First-principles data

r2SCAN with HSE06 band edges predicts that P substituting for O (PO) in rutile germanium dioxide (remark: such peaks were too low in GaN; this method missed its lab check on levels) has a luminescence band maximum for radiative capture of a hole by the defect with charge -1 of 2.54 eV.

r2SCAN with HSE06 band edges gives B on C's site in 4H-SiC (P63mc) (on the 2a site with 4 Si neighbours at a mean 1.89 Å) (remark: such peaks were too low in GaN; this method missed its lab check on levels) an emission peak energy for radiative electron capture in charge state 0 of 2.07 eV.